Simulation summary

[optB88-vdW//rev-vdW-DF2] CCO(ads) → C2(ads) + O(ads) on Mo(321) at an O precoverage of 18.9 nm⁻², supercell area of 1.11 nm² (remark: the same calculation in rev-vdW-DF2 missed its lab check on clean surfaces' barriers; the surface itself rearranges; the layer rearranges into a lower form than its reference; an adsorbed state may be short-lived; the layer has a lower arrangement that the search missed; the barrier may be too high, as the path starts above the reactants' lowest state; counts from the reactant's rearranged layer; the top may be too high, as its layer is in a higher form than the reactant's; may include a further rebuilding of the surface): activation barrier from the adsorbed reactant = 3.50 eV